Computed values

- natively oxidized Cu (modeled by Cu₂O(100), 5.6 μ-OH/nm²) vs SiOCH (modeled by methylated a-SiO₂, 2.8 Si-CH₃/nm², 1.4 OH/nm²), initial uptake of bis(ethylcyclopentadienyl)ruthenium after the inhibitor acetic acid (100 Pa; a layer with a one-molecule gap in each cell wherever it stays, which leaves SiOCH with none), P_prec = 10 Pa: transition-state theory on optB88-vdW//r²SCAN+rVV10 (no better than guessing on published processes) (remark: r2SCAN+rVV10 missed its lab check on sticking probabilities; first steps on ideal surfaces, not a film's selectivity; one patch of a glass that a learned potential made; the limits are for a further step that takes 1 s or no time; the slab may have a lower form; this approach missed its lab check on selectivity; uptake on SiOCH may be too high; uptake on oxidised Cu may be too low) lower bound on log10 of the oxidized Cu:SiOCH uptake-rate ratio at 150 °C -4.3, upper bound of the log10 uptake-rate ratio of oxidised Cu to SiOCH at 150 °C -0.6